Task: estimate the r2SCAN+rVV10 result for Tl₂BiInI₆ in R3, rhombohedral.
Answer: energy above the ground-state hull 63 meV/atom, cohesive energy 2.42 eV per atom, mass per unit volume 5.51 g cm⁻³ and energy of formation including the spin-orbit interaction -0.486 eV per atom

Q: What does r2SCAN+U give for NpPuO$_{6}$Br$_{2}$ in C2/m?
A: The total magnetic moment per atom is 0.02 μB/atom.